First-principles data

According to PBEsol, the (0001) face of NiMgO₃ in No. 148 (film 4.5 angstroms in thickness) has a calculated lowest direct bandgap of 1.316 eV. At the N12-SX level, the (010) surface of LiCNS in Pnma (7.3 Å film) (remark: doubtful: the cells may differ in a second way, such as a distortion that only some of them made, so their differences needn't come from the stated change) shows a calculated lowest direct bandgap of 5.539 eV. According to PBEsol, Sc₂Ge₂Se₅ in No. 8 has a calculated lowest direct bandgap of 1.045 eV. According to vdW-DF-cx, a thin (101̄0)-oriented layer of YLi₃As₂ (film thickness ~11 Å, plane indexed on the ordered lattice, Na replacing the outermost Li atoms) (remark: doubtful: the gap is so narrow that the bands may be crossed or inverted) has a calculated lowest direct bandgap of 0.094 eV. According to r²SCAN, Pb₅SSe₂Te₂ in No. 12 has a calculated lowest direct bandgap of 0.736 eV. At the HSE06 level, the (100) surface of Ba2TiSe4 in I4/mmm (7.4 Å film) (remark: doubtful: the cell's symmetry or starting geometry may have kept it from a lower structure) shows a calculated lowest direct bandgap of 0.758 eV. According to HSE06, Hg₂MgTe₃ in No. 9 has a calculated lowest direct bandgap of 0.997 eV and a reciprocal of the direction-averaged inverse hole effective mass of 0.190 m0. At the LDA level, PtSn₂Se₆ in No. 162 shows a calculated lowest direct bandgap of 0.955 eV. At the GW (G₀W₀@PBEsol) level, a 2D sheet of AlInS₃ in No. 12 (1L) shows a calculated lowest direct bandgap of 3.809 eV. According to HISS, WZn₂O₄ in No. 15 has a calculated lowest direct bandgap of 2.165 eV. At the HSE06+D3(BJ) level, VSe₂H in No. 160 shows a calculated lowest direct bandgap of 2.380 eV. At the HSE06+D3(BJ) level, AgPbI3 in Cmc21 shows a calculated lowest direct bandgap of 3.145 eV. In the lab, bulk SnO (P4/nmm) shows a smallest direct gap of 2.27 eV. At the r2SCAN+D3(BJ) level, a 2D sheet of alpha-SnO (2-layer stack) shows a calculated lowest direct bandgap of 2.571 eV. At the HSE06 level, the (100) face of In₅Cl₃I₂ in No. 12 (film 12.7 angstroms in thickness) shows a calculated lowest direct bandgap of 2.534 eV. At the HSE06 level, the (100) surface of BeCN2 in I-4m2 (8.9 Å film) shows a calculated lowest direct bandgap of 5.550 eV. At the mTASK level, a 2D sheet of Pt₂Se₃Te in No. 12 (3-layer stack) shows a calculated lowest direct bandgap of 0.417 eV.